DFT results

N vacancy near the SiO2/Si3N4 interface, 2.4 Å into the amorphous Si3N4 from interface 2, at a site bonded to 3 Si / DFT-HSE06 (remark: one site in one model; this method missed its lab check; includes rebonding) / vertical charge transition level above the VBM of amorphous Si3N4 (charge 0 → -1): 3.82 eV / E_relax after vertical transition (0 → -1): 1.11 eV / vertical charge transition level above the VBM of amorphous Si3N4 (charge -1 → 0): 1.58 eV / E_relax after vertical transition (-1 → 0): 1.14 eV / mass-weighted displacement ΔQ between charge states 0 and -1: 2.3 amu^½ Å